First-principles data

Within RPBE, Ni2Cu [I4/mmm] is found to have a density of states within about 0.2 eV of the Fermi level of 1.433 states/eV per atom, a mean Fermi velocity of 2.208 10⁵ m/s, a spin polarisation near the Fermi level of -72.48 % and a largest spin moment on one atom of 0.499 μB.
PdNi [#166] was studied in vdW-DF, where its density of states within about 0.2 eV of the Fermi level equals 1.638 states/eV per atom, its mean Fermi velocity equals 2.758 10⁵ m/s, its spin polarisation near the Fermi level equals -79.76 % and its largest spin moment on one atom equals 0.778 μB.
Within DFT (PBEsol), TlCu2Se2 [#139] (-1.2% (100) biaxial strain) is found to have a density of states within about 0.2 eV of the Fermi level of 0.459 states/eV per atom, an energy relative to the unstrained cell of 1.549 meV/atom and a mean in-plane stress, positive in tension of -0.919 GPa.
Within DFT (PBE), D022 Al3Nb (under 3 GPa pressure) is found to have a density of states within about 0.2 eV of the Fermi level of 0.133 states/eV per atom, a Drude plasma energy (mean over directions) of 1.645 eV, a Drude plasma energy (in the basal plane) of 1.604 eV, a Drude plasma energy (along c) of 1.722 eV, a resistivity times mean free path, ρλ (mean over directions) of 73.38 10⁻¹⁶ Ω m² and a resistivity times mean free path, ρλ (in the basal plane) of 78.70 10⁻¹⁶ Ω m².
TaWCo6 [P4/mmm] was studied in DFT (PBE), where its density of states within about 0.2 eV of the Fermi level equals 0.903 states/eV per atom, its spin polarisation near the Fermi level equals 9.96 % and its largest spin moment on one atom equals 0.251 μB.
Co3PtSi4 [#146] was studied in DFT (r2SCAN), where its density of states within about 0.2 eV of the Fermi level equals 0.424 states/eV per atom.
NiPtRu2 [#123] (ε_[100] = -1.2%, uniaxial) was studied in r²SCAN+rVV10, where its density of states within about 0.2 eV of the Fermi level equals 1.579 states/eV per atom and its mean Fermi velocity equals 3.173 10⁵ m/s.
HgCuC2O6 [R-3] was studied in DFT (PBE), where its density of states within about 0.2 eV of the Fermi level equals 0.457 states/eV per atom, its spin polarisation near the Fermi level equals -99.56 % and its largest spin moment on one atom equals 0.602 μB.
Within DFT (LDA), MoPdTe4 [#164] is found to have a density of states within about 0.2 eV of the Fermi level of 0.641 states/eV per atom.
MoTiC [#119] (under biaxial strain of +1% in the (001) plane, other dimensions fixed) was studied in DFT (PBE), where its density of states within about 0.2 eV of the Fermi level equals 0.581 states/eV per atom, its energy relative to the unstrained cell equals 3.995 meV/atom and its mean in-plane stress, positive in tension equals 5.067 GPa.
In3Li [#221] was studied in PW91 (remark: doubtful), where its density of states within about 0.2 eV of the Fermi level equals 0.485 states/eV per atom and its mean Fermi velocity equals 10.20 10⁵ m/s.
Within DFT (PBEsol), TiAl [P4/nmm] (+3% uniaxial strain along [110]) is found to have a density of states within about 0.2 eV of the Fermi level of 0.950 states/eV per atom and a uniaxial stress, positive in tension of 2.048 GPa.
Ga2Pt3La [#191] (+3% (0001) biaxial strain) was studied in DFT (r2SCAN), where its density of states within about 0.2 eV of the Fermi level equals 0.396 states/eV per atom, its energy relative to the unstrained cell equals 25.49 meV/atom and its mean in-plane stress, positive in tension equals 7.037 GPa.
ordered CdSe0.25Te0.75 [#12] was studied in DFT (r2SCAN), where its density of states within about 0.2 eV of the Fermi level equals 0.339 states/eV per atom.
Within DFT (PBE), AlNbB4 [#47] (+2.4% (100) biaxial strain) is found to have a density of states within about 0.2 eV of the Fermi level of 0.225 states/eV per atom, an energy relative to the unstrained cell of 16.18 meV/atom and a mean in-plane stress, positive in tension of 11.65 GPa.
NiCoO2 [#166] was studied in DFT (LDA), where its density of states within about 0.2 eV of the Fermi level equals 0.645 states/eV per atom, its mean Fermi velocity equals 1.444 10⁵ m/s, its spin polarisation near the Fermi level equals -91.47 % and its largest spin moment on one atom equals 2.219 μB.
Within DFT (r2SCAN), ordered W0.5Mo0.5N [#164] is found to have a density of states within about 0.2 eV of the Fermi level of 0.417 states/eV per atom and a mean Fermi velocity of 7.661 10⁵ m/s.
Within DFT (PBE), B2 FeCo (ε_[001] = +0.8%, uniaxial) is found to have a density of states within about 0.2 eV of the Fermi level of 0.680 states/eV per atom, a mean Fermi velocity of 3.996 10⁵ m/s, a spin polarisation near the Fermi level of -53.92 %, a largest spin moment on one atom of 2.804 μB, an energy relative to the unstrained cell of 0.424 meV/atom and a uniaxial stress, positive in tension of 1.457 GPa. As measured, unstrained FeCo (Pm-3m) has an ordered moment of 2.8 μB (for Fe, ordered alloy, approximate, neutron diffraction and magnetization).
Within DFT (PBE), Ta3HfSi4 [#25] (under 2.5 GPa pressure) is found to have a density of states within about 0.2 eV of the Fermi level of 0.443 states/eV per atom.
Within PBE+D3(BJ), SnCuO2 [#107] is found to have a density of states within about 0.2 eV of the Fermi level of 0.566 states/eV per atom, a mean Fermi velocity of 3.029 10⁵ m/s, a spin polarisation near the Fermi level of -7.75 %, a shear modulus (Hill average) of 22.45 GPa, a Young's modulus (Hill average) of 62.04 GPa and an elastic constant C11 of 128.2 GPa.
Within DFT (r2SCAN), GaCu3 [#221] is found to have a density of states within about 0.2 eV of the Fermi level of 0.277 states/eV per atom and a mean Fermi velocity of 11.39 10⁵ m/s.
Within DFT (LDA), TaRu [Pm-3m] (on the lattice of ZrRu) is found to have a density of states within about 0.2 eV of the Fermi level of 1.752 states/eV per atom.
Pt2HfSe6 [#164] (ε_[1-100] = -1%, uniaxial) was studied in vdW-DF, where its density of states within about 0.2 eV of the Fermi level equals 0.111 states/eV per atom.
Sb2AlP3 [P3m1] was studied in r²SCAN+rVV10, where its density of states within about 0.2 eV of the Fermi level equals 0.168 states/eV per atom.